First-principles data

With RPBE, we obtain for Mo3B2 in P4/mbm, No. 127 (remark: not checked against measurements) an a-axis Drude plasma energy squared of 33.8 eV² and a (ħω_p,c)² of 22.8 eV².

With r²SCAN, we obtain for rock-salt TiN in Fm-3m (remark: not checked against measurements) a squared intraband plasma frequency in energy units, ħ²ω_p² of 61.8 eV².

With r²SCAN, we obtain for Cu2Al3 in P-3m1, No. 164 (remark: not checked against measurements) an a-axis Drude plasma energy squared of 40.9 eV² and a (ħω_p,c)² of 33.8 eV².

Calculations on hexagonal PtPb with r²SCAN (remark: not checked against measurements) yield an a-axis Drude plasma energy squared of 55.4 eV² and a (ħω_p,c)² of 28.6 eV².